DFT results

Compound	Symmetry	Method	Bulk modulus [GPa]
CdAs2	I4122	r²SCAN+D4	47
TiCrCuSe4	Imma	DFT-r2SCAN	80
Co2Fe3	R-3m	DFT-r2SCAN	193
Ti3CBi	Pm-3m	DFT-r2SCAN	133
PbCa2O4	Pbam	DFT-r2SCAN	118
Al5Se8	F-43m	DFT-PBEsol	57
Ge2Te3	P-31m	r²SCAN+rVV10	32
La4TlTe3	I4/mmm	r²SCAN+rVV10	57
Ti2Ge	P-62m	DFT-r2SCAN	141
VHfBr6	P-31m	r²SCAN+U	8
Hf6ON2	P-31m	DFT-r2SCAN	189
Ir2La5O12	C2/m	DFT-r2SCAN	141